Within r2SCAN, ordered Mg$_{0.4}$Hg$_{0.6}$O [Imm2] is found to have a mean atomic volume of 15 Å3/atom.
CoFeNi2 [P4mm] (+2% uniaxial strain along [001]) was studied in EAM (force field), where its mean atomic volume equals 11 Å3/atom.
Within PBE, SnAl$_2$BaO$_6$ [P4/mmm] is found to have a mean atomic volume of 11 Å3/atom.
Within PBEsol, Sn$_2$SiC$_3$ [Cm] is found to have a mean atomic volume of 17 Å3/atom.